Simulation summary

| crystal | symmetry | system | theory | remark | result |
|---|---|---|---|---|---|
| AuCuIn₂O₄ | P-6m2, no. 187 | under 4 GPa pressure | AM05 | - | atomic volume 13.8 Å^3/atom |
| Ge6SiC | R3m | -1% uniaxial strain along [0001] | r²SCAN | - | theoretical band-gap energy 0.00 eV |
| SrHOBr | P6₃mc, no. 186 | - | r²SCAN | - | formation enthalpy -2.25 eV/atom |
| Ta₄FeCo | I422, no. 97 | [110]–[001] shear strain: +3% | r²SCAN | without LO-TO splitting | highest optical phonon frequency at Γ 304 cm-1 |
| CsLiMnTe₂ | I-4m2, no. 119 | - | HSEsol | not the ground state | directionally averaged hole effective mass (harmonic mean) 0.545 mₑ; G_Hill 13.32 GPa; VRH-averaged elastic modulus E 33.00 GPa; C11 46.27 GPa; C12 8.93 GPa; C13 12.76 GPa |
| Ag₂PbO₂ | C2/c, no. 15 | +2.4% biaxial strain parallel to (010) | GGA-PBEsol | doubtful | static εr 14.3 |
| In₂Al₂PAs₃ | P3m1, no. 156 | +2.4% biaxial strain parallel to (10-10), zero out-of-plane strain | DFT-LDA | - | theoretical smallest valence-to-conduction band gap at the same k-point 0.159 eV |
| Co₂NiGe₂ | R3m, no. 160 | under 12 GPa pressure | r²SCAN | without LO-TO splitting | highest optical phonon frequency at Γ 302 cm-1 |
| Al₅N₂P₃ | Imm2, no. 44 | cell parameters taken from Al₅N₂As₃ | PET-OMat-S (machine-learned potential) | - | lowest optical phonon frequency at Γ (imaginary shown as negative) 124.5 cm-1 |
| inverse Heusler Mn2FeAl | F-43m | - | GGA-PBEsol | doubtful | density 7.090 g/cm3; avg. NN distance rNN 2.447 angstrom; cell parameter a 5.652 angstrom; Al-site bond length averaged over the 8 nearest neighbours 2.447 angstrom |
| Fe₃GaAl₂ | P4/mmm, no. 123 | - | GGA-PBEsol | - | C13 153.0 GPa; C33 272.2 GPa; C44 149.8 GPa; largest on-site spin moment 0.789 Bohr magnetons; polycrystalline Poisson's ratio ν (Hill average) 0.272; vL (polycrystal) 6.884 km s⁻¹ |
| Ge7C | Amm2 | - | HSE12 | - | lowest optical phonon frequency at Γ (imaginary shown as negative) 59.85 cm-1 |
| NbRu₂ | Fd-3m, no. 227 | - | MACE-MPA-0 (machine-learned potential) | - | atomic volume 15.5 Å^3/atom |
| Cd₂Zn₂S₃Te | R3m, no. 160 | - | GGA-PBEsol | - | atomic volume 23.9 Å^3/atom |
| RbRhSe₂ | R-3m, no. 166 | - | r²SCAN | - | theoretical smallest valence-to-conduction band gap at the same k-point 1.227 eV |
| 2H-Ge | - | uniaxial strain ε = -1.5% along [1-100] | B3LYP | - | theoretical smallest valence-to-conduction band gap at the same k-point 0.879 eV |
| Zr₃Sc₃Ru₂Pd₄ | I4/mmm, no. 139 | - | MACE-MPA-0 (machine-learned potential) | - | bulk modulus B0 130 GPa |
| SnAgGe | F-43m, no. 216 | - | GGA-PBEsol | - | theoretical band-gap energy 0.00 eV |
| Ag₃NbS₄ | I-43m, no. 217 | - | PET-OMAD-S (machine-learned potential) | - | atomic volume 18.2 Å^3/atom |
| Sr₂ZnGe₃ | Cm, no. 8 | - | PET-OMat-S (machine-learned potential) | - | lowest optical phonon frequency at Γ (imaginary shown as negative) 57.40 cm-1 |
| Cs₃AuBr₂ | Immm, no. 71 | - | GGA-PBEsol | - | theoretical band-gap energy 3.23 eV |
| VWPt₂ | Cmmm, no. 65 | - | r²SCAN | - | density 17.68 g/cm3; avg. NN distance rNN 2.693 angstrom; cell parameter a 5.385 angstrom; b-axis lattice constant 8.089 angstrom; c-axis length 2.695 angstrom; Pt-site bond length averaged over the 12 nearest neighbours 2.750 angstrom |
| AlB₂P₃ | P3m1, no. 156 | uniaxial strain ε = -0.75% along [0001] | HSE | - | theoretical smallest valence-to-conduction band gap at the same k-point 2.314 eV; strain-induced change in total energy 0.829 meV atom⁻¹; stress along the uniaxial loading direction (positive for tension) -2.449 GPa |
| zinc-blende BeSe | F-43m, no. 216 | -1.2% biaxial strain parallel to (111) | GGA-PBEsol | - | strain-induced change in total energy 3.619 meV atom⁻¹; direction-averaged in-plane stress σip (positive for tension) -2.405 GPa |